According to r²SCAN, K [Cmcm, #63] has a CIE 1976 lightness of 97, a color coordinate a* of 0.00, a colour coordinate b* of 3 and a C* of 3.

According to r²SCAN, MgCu4Zn2 [I4/mmm] has a CIE 1976 lightness of 91, a color coordinate a* of -2, a colour coordinate b* of 10 and a C* of 10.